First-principles data

## manganese bismuth telluride in R-3m
RPBE results
remark: it relaxed far from the starting structure; from a calculation that gave no moduli
single-crystal elastic constant C11: 41.6 GPa
single-crystal elastic constant C12: 12.3 GPa
single-crystal elastic constant C13: 0.6 GPa
single-crystal elastic constant C33: 1.6 GPa
single-crystal elastic constant C44: 0.1 GPa
single-crystal elastic constant C66: 14.6 GPa

## Mg7Si4O16H2 in C2
GGA-PBEsol results
remark: in the model cell's axes, which needn't be the real crystal's
single-crystal elastic constant C11: 250 GPa
single-crystal elastic constant C12: 66.0 GPa
single-crystal elastic constant C13: 87.3 GPa
single-crystal elastic constant C33: 271 GPa
single-crystal elastic constant C44: 85.5 GPa
single-crystal elastic constant C66: 80.1 GPa